Computed values

At the HSE06 on r2SCAN geometries level, an O atom (bonded to 1 In, 1 Ga and 1 Zn; 3.65 Å from the defect) at an O vacancy (charge +2; the missing O was bonded to 2 Ga and 1 Zn; nearest metals Zn at 2.8 Å, Ga at 3.0 Å, Ga at 3.1 Å, Ga at 3.1 Å and Zn at 3.1 Å) in amorphous InGaZnO4 of low density (5.24 g/cm³) (remark: such values missed their lab check; a learned potential made the glass; includes a lasting rearrangement of the glass) shows a ¹⁷O quadrupole coupling constant (C_Q) of 6.50 MHz.